Calculated properties

| Compound | Case | Functional | Remark | Lowest principal value of the elastic dipole (positive if it expands the crystal) (charge +1, Fermi level at the valence band top) [eV] | Middle principal value of the elastic dipole (positive if it expands the crystal) (charge +1, Fermi level at the valence band top) [eV] | Highest principal value of the elastic dipole (positive if it expands the crystal) (charge +1, Fermi level at the valence band top) [eV] |
|---|---|---|---|---|---|---|
| monoclinic hafnia | In-N pair (In_{Hf}–N_{O}), ground-state configuration in each charge state | DD-r²SCAN | the supercell may bias an open shell's anisotropy; not checked against measurements | 2.8 | 6.7 | 12.4 |
| 4H-silicon carbide | Mg-Mg pair (Mg_{Si}–Mg_{Si}), ground-state configuration in each charge state | r2SCAN | the spin is unsure; not checked against measurements | 18.8 | 21.5 | 23.0 |